NH₂/Au(111), clean surface, molecular adsorption, coverage 0.86 nm⁻² by r²SCAN+rVV10 (remark: the real surface's reconstruction is left out) → length of the shortest adsorbate-to-surface N-Au bond 2.17 Å, maximum change in N–H bond length upon adsorption -0.012 Å